When Si (Fd-3m) is measured, the ionisation energy is 5.1 eV (photothreshold). The (211) surface of Si (Ia-3) was studied in r2SCAN, where its ionization energy equals 5.03 eV.
VSbO5 (P21/c) (gap: HSE06, wavelength: 270, period: 100, width: 30, height: 150) was studied in r2SCAN with the gap of HSE06, with independent particles, where its n_film(270 nm) equals 2.97 and its film extinction coefficient at 270 nm equals 1.46.